First-principles data

formula  symmetry  case  functional  ρ_DMFT(600 K) [μΩ-cm]
IrV2O6  P21/c  double counting: following, bands: r2scan, kelvin: 600  r²SCAN+DMFT at 600 K, paramagnetic, with an assumed rate for phonons  779